{"compound": "KSi3As3", "space_group": "Pbam, #55", "method": "DD-RSH-CAM with spin-orbit coupling", "computed DD-RSH-CAM direct–fundamental gap difference E_g,dir − E_g [eV]": 0.05}
{"compound": "Cu2MgSnS4", "space_group": "I-42m", "method": "DD-RSH-CAM with spin-orbit coupling", "computed DD-RSH-CAM direct–fundamental gap difference E_g,dir − E_g [eV]": 0.00}
{"compound": "Ag2ZnSiTeSe3", "space_group": "Cm", "method": "DD-RSH-CAM with spin-orbit coupling", "computed DD-RSH-CAM direct–fundamental gap difference E_g,dir − E_g [eV]": 0.03}
{"compound": "monoclinic Y2MoO6", "method": "DD-RSH-CAM with spin-orbit coupling", "computed DD-RSH-CAM direct–fundamental gap difference E_g,dir − E_g [eV]": 0.02}
{"compound": "tetragonal SiS2", "space_group": "I-42d", "method": "DD-RSH-CAM", "computed DD-RSH-CAM direct–fundamental gap difference E_g,dir − E_g [eV]": 0.14}
{"compound": "Ag2ZnSiTe4", "space_group": "I-4", "method": "DD-RSH-CAM with spin-orbit coupling", "computed DD-RSH-CAM direct–fundamental gap difference E_g,dir − E_g [eV]": 0.00}
{"compound": "kappa-alumina", "method": "DD-RSH-CAM", "computed DD-RSH-CAM direct–fundamental gap difference E_g,dir − E_g [eV]": 0.00}
{"compound": "hexagonal YGaO3", "space_group": "P63cm", "method": "DD-RSH-CAM with spin-orbit coupling", "computed DD-RSH-CAM direct–fundamental gap difference E_g,dir − E_g [eV]": 0.06}